According to r2SCAN meta-GGA, Mn$_{4}$GaSiC$_{2}$ (P-6m2, #187) has an ω$_{p}$ of 2.88 eV, a √⟨v_F²⟩ of 2.82 ×10⁵ m/s, a resistivity–mean free path product (ρλ) of 18.6 ×10⁻¹⁶ Ω m², a ħω_p,min of 2.25 eV, a plasma frequency along the direction where it is highest of 3.15 eV and a ρ × λ (best axis) of 15.7 ×10⁻¹⁶ Ω m².